Calculated properties

harmonic transition-state theory on RPBE//rev-vdW-DF2 run on the reaction Al(CH3CH(CH2)CH3)2(acac)* → Al(CH3CH(CH2)CH3)2* + acac* on Al-terminated RuAl(100), acac: acetylacetonate (remark: a lower path, on which other bonds change too, may exist; a much lower path may exist; no saddle, and the path may rise further) finished: log10(k_f/s⁻¹) at 200 °C = -8.7, log10(k_f/s⁻¹) at 300 °C = -4.6, log10(k_f/s⁻¹) at 400 °C = -1.7, log10(k_rev/s⁻¹) at 300 °C, per site at unit coverages = 5.6, log10 of the reaction probability per gas-surface collision at 300 °C = -19.6
ωB97M(2) with measured sublimation enthalpies run on the reaction Mo(N(CH3)2)4(g) + 7/4 CH3OH(g) → Mo(s) + HN(CH3)2(g) + 7/4 CO(g) + 3/2 N2(g) + 6 CH4(g) (remark: the same calculation in ωB97M-V missed its lab check) finished: Δ_rH(298 K) = -4.36 eV
r2SCAN+rVV10 run on Cu₂O(100) with 5.6×10¹⁴ cm⁻² bridging OH (copper native oxide model), reaction Ru(tmm)(CO)3 → Ru(tmm)(CO)2* + CO (Ru(tmm)(CO)3 = tricarbonyl(trimethylenemethane)ruthenium) at a full inhibitor layer of acetic acid (bound by AcOH + OH* → C2H3O2* + H2O; 5.6 per nm²), 1.43 nm² of surface per supercell (remark: not checked against measurements; a surface atom is drawn up, over an unknown barrier; from a constrained structure, not a true saddle; its electronic state is in doubt) finished: transition-state energy referenced to the reactants at infinite separation = 3.37 eV, activation barrier relative to the adsorbed state = 3.84 eV, transition-state energy difference between the inhibited and uninhibited surfaces (inhibited − uninhibited, each at its best site) = 2.91 eV
r2SCAN molecular dynamics run on initially bare Cu(111), after adding 9.1 Cl per nm², one impact of a neutral 25 eV Ar atom, incident along the normal, aimed at a point 0.1 Å from the middle of the widest gap between the top atoms, on a line that passes 0.09 Å from Cu 0.5 Å below the top and 1.39 Å from Cu 2.5 Å below the top, slab at 0 K, depths below the host's highest atom, negative above it (remark: one trajectory, not a mean) finished: depth z of the projectile 1.2 fs into the simulation = -3.49 Å, depth z of the projectile 7.1 fs into the simulation = -2.84 Å, depth z of the projectile 13 fs into the simulation = -2.19 Å, depth z of the projectile 19 fs into the simulation = -1.54 Å, depth z of the projectile 25.5 fs into the simulation = -0.91 Å, depth z of the projectile 28.3 fs into the simulation = -0.75 Å
B2GP-PLYP-D3(BJ)//ωB97X-D3(BJ) run on neutral loss of OH on electron ionization of gaseous MoF(OH) (products: MoF⁺ + OH + 2 e⁻) (remark: not checked against measurements) finished: thermodynamic energy threshold E_thr at 0 K = 12.14 eV
ωB97M-V//ωB97X-D3(BJ) run on gas-phase dissociation Me2S2⁻ → CH3SSCH2 + H⁻, parent molecule: dimethyl disulfide (remark: not checked against measurements) finished: 0 K dissociation energy = 3.36 eV
DD-PBE0 on HSE06 geometries run on monoclinic hafnium(IV) oxide, Tiᵢ center, charge -1, spin 1/2, about C1 symmetry, nucleus: O with 4 Hf at 2.12 to 2.24 Å, 4.53 Å from the atom with the most spin (remark: the sign means little, as η is near 1) finished: oxygen-17 quadrupole coupling constant (QCC) = -0.54 MHz
HISS run on H_i defect in amorphous In-Ga oxide, cation ratio In:Ga = 1:1, structure 8, 180 atoms per cell, E_F = E_C, μ = ½E(H₂) (remark: a learned potential made the glass; the activation energy is too high, to judge by measurements; the highest saddle's energy is only estimated) finished: E_f + E_m (lowest formation energy, long-range migration barrier), q = +1 = 0.90 eV
r2SCAN meta-GGA run on non-crystalline In–Ga–Zn oxide with [In]:[Ga]:[Zn] = 1:2:1, Ga atom (bonded to 6 O; 3.81 Å from the defect) at an O vacancy holding one H (charge -1; as H on metal; the missing O was bonded to 3 Ga; nearest metals Ga at 1.4 Å, Zn at 2.0 Å, Ga at 2.3 Å, Zn at 3.0 Å and Ga at 3.2 Å) (remark: not checked against measurements; a learned potential made the glass; metals trap two of the electrons, and in HSE06 such forms are almost never as stable as charge +1; without the cell's charged background, about 0.2 eV higher per unit of positive charge; with the core hole its sign may differ) finished: Ga 1s binding energy shift in the initial-state approximation, relative to the Ga mean in the pristine film = 0.26 eV, ΔE_B(Ga 1s, initial state) with respect to the same site in the defect-free cell = -0.01 eV
B2GP-PLYP-D3(BJ)//ωB97X-D3(BJ) run on the gas-phase dissociative ionization e⁻ + AlH2(nBu) → AlH(nBu) + H⁺ + 2 e⁻ (remark: not checked against measurements) finished: thermodynamic energy threshold E_thr at 0 K = 17.10 eV
HSE06 hybrid DFT run on monoclinic ZrO₂, space group P21/c, with Ge substituted on 18.8% of the cation sublattice, stress-free, Zr₂₆Ge₆O₆₄ SQS supercell, one configuration (remark: not checked against measurements; the monoclinic phase is strongly distorted) finished: shortest pseudocubic lattice parameter = 5.069 Å, length of the middle pseudocubic axis = 5.086 Å, pseudocubic long-axis length = 5.383 Å
ωB97M-V without VV10//ωB97X-D3(BJ) run on gaseous CF2BrI, name: bromodifluoroiodomethane finished: μ_tot = 0.88 D
ωB97X-D3(BJ) run on gaseous Mo(NtBu)Br2, name: dibromo(tert-butylimido)molybdenum finished: q_Hirshfeld(Mo) = 0.55 e, Hirshfeld charge on the NtBu ligand = -0.05 e, Hirshfeld charge per Br atom = -0.25 e, Hirshfeld spin population ρ_spin(Mo) = 1.92, Hirshfeld spin population of the tert-butylimido group = -0.11, spin population (Hirshfeld) of each bromine atom = 0.09
optB88-vdW//rev-vdW-DF2 run on reaction Mo((CH3)3CN)2(N(CH3)2)2* → Mo((CH3)3CN)2(CH3NCH2)(N(CH3)2)* + H* on Si-terminated hexagonal MoSi2(10-11) (remark: the same calculation in rev-vdW-DF2 missed its lab check; further bonds break past the saddle) finished: activation energy (E_a) relative to the adsorbed reactant state = 1.19 eV, E_TS − E(gas-phase reactant) = -1.22 eV
rev-vdW-DF2 run on surface reaction CH₃N(CH)NH₂_ads → CH₃NCH_ads + NH₂_ads over Ru(0001) finished: length of the breaking N-N bond at the TS = 1.86 Å, magnitude of the imaginary vibrational wavenumber at the saddle point, slab kept rigid = 398 cm^-1, net Bader charge of the adsorbate at the transition state = -0.44 e, zero-point vibrational energy correction to the forward reaction barrier = -0.08 eV
ωB97M-V//ωB97X-D3(BJ) run on gas-phase dissociative ionization e⁻ + Co(CO)2(NO)(NCMe) → Co(CO)2(NO)⁺ + MeCN + 2 e⁻, NCMe: acetonitrile (remark: not checked against measurements; spin-contaminated) finished: thermodynamic energy threshold E_thr at 0 K = 8.14 eV
DD-PBE0 on HSE06 geometries run on wurtzite ZnO in P63mc, Cu on Zn's site next to a vacancy of O, charge +2, spin 1/2, about Cs symmetry, nucleus: Zn with 4 O at 1.95 to 2.01 Å, 3.15 Å from the atom with the most spin, mean of 2 alike finished: ⁶⁷Zn quadrupolar coupling constant C_Q = 8.54 MHz, spin density integrated over the atom's Voronoi cell = 0.004 electrons
ωB97M(2)//PBE0-D3(BJ) run on gas-phase reaction Sb(OMe)3 → SbH(OMe)2 + HCHO (remark: not checked against measurements) finished: Δ‡H at 298 K (one step) = 198.5 kJ mol⁻¹
r2SCAN+SOC run on nickeline (NiAs) in P63/mmc, r2SCAN structure (remark: the lattice has imaginary phonons at 295 K in one or more functionals) finished: specific Sharvin conductance, (0001) plane = 0.984 ×10¹⁵ S/m², specific Sharvin conductance, (101̄0) plane = 0.852 ×10¹⁵ S/m², specific Sharvin conductance, (112̄0) plane = 0.878 ×10¹⁵ S/m², specific Sharvin conductance, (101̄1) plane = 0.872 ×10¹⁵ S/m²
r2SCAN+rVV10 run on As substituting for Se in free-standing monolayer 2H-WSe₂ (remark: depends on the cell's size; a carrier spreads over the cell; not checked against measurements) finished: q = 0 formation energy w.r.t. solid As and solid Se = 1.74 eV
HSE06 on r2SCAN+rVV10 geometries run on alpha-PbO₂-type polymorph of TiO₂ with 1 yttrium and 1 vanadium co-substituted for titanium in every 8 formula units, lowest in energy of the arrangements tried, cell shape and volume relaxed (remark: the same calculation in r2SCAN+rVV10 missed its lab check; functionals give different forms of the rutile cell; the α-PbO2-type cell is partly reconstructed; these methods wrongly put other TiO2 phases below rutile; the α-PbO2-type cell's phonons weren't tested) finished: ΔE_tot w.r.t. the rutile-type phase = -26.3 meV per formula unit
r2SCAN meta-GGA run on Si (elemental silicon) in Fd3̄m, Fe_Si at the perfect screw dislocation, Burgers vector 1/2⟨110⟩, line along ⟨110⟩, core structure: glide set, reconstructed with a double period, one defect per 15.4 Å of line (remark: this method missed its lab check) finished: binding energy to the dislocation (positive = attractive) for a mid-gap Fermi level, charge state 0 at the core and -1 in the bulk = 1.35 eV, binding energy to the dislocation in charge state 0 (positive = attractive) = 1.39 eV, binding energy to the dislocation in charge state -1 (positive = attractive) = 1.15 eV
rev-vdW-DF2 run on C49 HfSi2 in Cmcm finished: Δ_fH at T = 298 K within the harmonic approximation = -0.556 eV per atom
rev-vdW-DF2//r2SCAN+rVV10 run on amorphous TiO2 with 4.1 OH per nm², reaction O-H* + Hf(NMe2)4 → O-Hf(NMe2)3* + HNMe2 (Hf(NMe2)4 = tetrakis(dimethylamido)hafnium) at a full inhibitor layer of acetylacetone (enol) (bound by Hacac + OH* → C5H7O2* + H2O; 2.0 per nm²), less one molecule per cell,, 1.46 nm² cell (remark: not checked against measurements; one patch of a glass that a learned potential made) finished: transition-state energy referenced to the reactants at infinite separation = -0.91 eV, activation barrier relative to the adsorbed state = 0.57 eV, transition-state energy difference between the inhibited and uninhibited surfaces (inhibited − uninhibited, each at its best site) = 0.86 eV, E(adsorbed products) − E(separated reactants) = -2.07 eV, overall energy change of reaction from isolated reactants to isolated products = -2.17 eV